Simulation summary

Formula	Symmetry	Functional	Result
monoclinic Ag4LiCl7	Cm	r²SCAN	mean Bader charge (Li) 0.92 e; mean Bader charge (Ag) 0.75 e; mean Bader charge (Cl) -0.56 e
orthorhombic UK2OSe3	Immm	r2SCAN+rVV10	mean Bader charge (K) 0.82 e; mean Bader charge (U) 2.33 e; mean Bader charge (O) -1.08 e; mean Bader charge (Se) -0.96 e